Calculated properties

CaMg3SiN4 (space group I41/a), Al on Si's site, in the growth that favours it most; r2SCAN with HSE06 band edges (remark: further charges may be stable); formation energy in the +1 charge state with the Fermi level at the valence band maximum: 1.82 eV; formation energy in the 0 charge state with the Fermi level at the valence band maximum: 1.47 eV; formation energy in the -1 charge state with the Fermi level at the valence band maximum: 2.27 eV
1T-titanium disulphide (space group P-3m1), Ti-site Ta, in the growth that favours it most; r2SCAN+rVV10 with HSE06 band edges; formation energy in the +1 charge state with the Fermi level at the valence band maximum: -0.40 eV; formation energy in the 0 charge state with the Fermi level at the valence band maximum: 0.22 eV
Y4C7 (space group P21/c), interstitial H, in the growth that favours it most; r2SCAN with HSE06 band edges; formation energy in the +1 charge state with the Fermi level at the valence band maximum: -0.24 eV; formation energy in the 0 charge state with the Fermi level at the valence band maximum: 0.06 eV
CsK2Ho(PO4)2 (space group P-3m1), vacant K site, in the growth that favours it most; r2SCAN with HSE06 band edges (remark: further charges may be stable); formation energy in the 0 charge state with the Fermi level at the valence band maximum: 1.07 eV; formation energy in the -1 charge state with the Fermi level at the valence band maximum: 2.68 eV
zinc-blende GeSi (space group F-43m), Mg on Ge's site, in the growth that favours it most; r2SCAN with HSE06 band edges; formation energy in the +1 charge state with the Fermi level at the valence band maximum: 3.27 eV; formation energy in the 0 charge state with the Fermi level at the valence band maximum: 3.06 eV; formation energy in the -1 charge state with the Fermi level at the valence band maximum: 3.44 eV; formation energy in the -2 charge state with the Fermi level at the valence band maximum: 4.26 eV
chalcopyrite AISe, vacant Se site, in the growth that favours it most; r2SCAN+rVV10 with HSE06 band edges; formation energy in the +2 charge state with the Fermi level at the valence band maximum: 1.22 eV; formation energy in the 0 charge state with the Fermi level at the valence band maximum: 1.55 eV; formation energy in the -1 charge state with the Fermi level at the valence band maximum: 2.60 eV; formation energy in the -2 charge state with the Fermi level at the valence band maximum: 4.05 eV
Ca4LaO(BO3)3 (space group Cm), O vacancy, site 2a at 0.17 0 0.08, in the growth that favours it most; r2SCAN with HSE06 band edges; formation energy in the -4 charge state with the Fermi level at the valence band maximum: 26.74 eV
SrGeTeO6 (space group P312), Sr-site Li, in the growth that favours it most; r2SCAN with HSE06 band edges (remark: further charges may be stable); formation energy in the +1 charge state with the Fermi level at the valence band maximum: 2.42 eV; formation energy in the 0 charge state with the Fermi level at the valence band maximum: 2.70 eV; formation energy in the -1 charge state with the Fermi level at the valence band maximum: 4.24 eV
SbSiTe3 (space group R-3), Te-site As, in the growth that favours it most; r2SCAN+rVV10 with HSE06 band edges; formation energy in the 0 charge state with the Fermi level at the valence band maximum: 0.48 eV; formation energy in the -1 charge state with the Fermi level at the valence band maximum: 0.49 eV
Ba2MgC6O6N6 (space group R-3), vacant O site, in equilibrium with the phases into which the crystal would decompose; r2SCAN with HSE06 band edges (remark: further charges may be stable); formation energy in the +2 charge state with the Fermi level at the valence band maximum: -0.65 eV; formation energy in the +1 charge state with the Fermi level at the valence band maximum: 0.06 eV; formation energy in the 0 charge state with the Fermi level at the valence band maximum: 2.35 eV; formation energy in the -1 charge state with the Fermi level at the valence band maximum: 7.51 eV; formation energy in the -2 charge state with the Fermi level at the valence band maximum: 13.47 eV
C32H22F10N2O6 (space group P-1), vacant F site, site 2i at 0.4 0.01 0.69, in equilibrium with the phases into which the crystal would decompose; r2SCAN+rVV10 with HSE06 band edges; formation energy in the +1 charge state with the Fermi level at the valence band maximum: 0.77 eV; formation energy in the 0 charge state with the Fermi level at the valence band maximum: 1.62 eV; formation energy in the -1 charge state with the Fermi level at the valence band maximum: 3.63 eV
ScInTe3 (space group Cmc21), Te-on-In antisite, in the growth that favours it most; r2SCAN+rVV10 with HSE06 band edges; formation energy in the +1 charge state with the Fermi level at the valence band maximum: 0.74 eV; formation energy in the 0 charge state with the Fermi level at the valence band maximum: 1.16 eV; formation energy in the -1 charge state with the Fermi level at the valence band maximum: 1.75 eV